Calculated properties

At the r2SCAN ΔSCF on r2SCAN+rVV10 geometries level, a Hf atom (bonded to 4 N, and to O of the surface) of intact adsorbed Hf(NEt2)4 on amorphous Al2O3 with 7.2 OH per nm² (coverage 0.45 per nm²) (remark: its lab check passed, but had no case like this; one small patch, and a learned potential made the glass; the surface is metastable, as it has a lower form; its calibration, in a metal, may not carry over; at best metastable, as a reacted form is lower; less sure for a transition metal in a compound) shows a Hf 4f7/2 core-level binding energy (CLBE, from the surface's pre-adsorption vacuum level, aligned to one measured peak) of 19.53 eV. According to HSE06 ΔSCF on r2SCAN+rVV10 geometries, a surface Hf atom (bonded to 6 O, and to N of the adsorbate; 0.6 Å below the adsorbate-free surface's top heavy atom) beside intact adsorbed HfCp(NMe2)3 on clean m-HfO<sub>2</sub>(001) (at a coverage of 0.95/nm²) (remark: its lab check passed, but had no case like this; the surface is metastable, as it has a lower form; partly dissociated, with a bond stretched by over 18%; its calibration, in a metal, may not carry over; a bond of the surface opens; less sure for a transition metal in a compound) has a Hf 4f7/2 core-level binding energy (CLBE, from the surface's pre-adsorption vacuum level, aligned to one measured peak) of 21.89 eV. At the r2SCAN ΔSCF on r2SCAN+rVV10 geometries level, a Hf atom (in C6H17HfN2O; bonded to 2 N and O, and to 2 O of the surface) of the adsorbed product of the step O-Hf(NEtMe)3* + H2O → O-Hf(NEtMe)2(OH)* + HNEtMe (earlier: Hf(NEtMe)4 binds at O-H and loses NEtMe as HNEtMe) on hydroxylated monoclinic ZrO2(-111), with 4.5 bridging OH per nm² (coverage 0.75 per nm²) (remark: its lab check passed, but had no case like this; its calibration, in a metal, may not carry over; the product may have lower forms; less sure for a transition metal in a compound) shows a Hf 4f7/2 core-level binding energy (CLBE, from the surface's pre-adsorption vacuum level, aligned to one measured peak) of 20.33 eV. At the r2SCAN ΔSCF on r2SCAN+rVV10 geometries level, a Hf atom (bonded to 4 N, and to As of the surface) of intact adsorbed Hf(NMe2)4 on GaAs(110) (clean surface) (at a coverage of 0.74/nm²) (remark: its lab check passed, but had no case like this; its calibration, in a metal, may not carry over; less sure for a transition metal in a compound) shows a Hf 4f7/2 core-level binding energy (CLBE, from the surface's pre-adsorption vacuum level, aligned to one measured peak) of 20.97 eV. At the HSE06 ΔSCF on r2SCAN+rVV10 geometries level, a Hf atom (in C8H25HfN4; bonded to 4 N, and to 2 O of the surface) of reacted Hf(NMe2)4 (split into C6H18HfN3 (on O) and C2H7N (with H from the slab, with no bond to the surface)) on GaN(10-10), with one OH on each top Ga and one H on each top N (coverage 1.01 per nm²) (remark: its lab check passed, but had no case like this; its calibration, in a metal, may not carry over; other products may be lower; less sure for a transition metal in a compound) shows a Hf 4f7/2 core-level binding energy (CLBE, from the surface's pre-adsorption vacuum level, aligned to one measured peak) of 19.77 eV.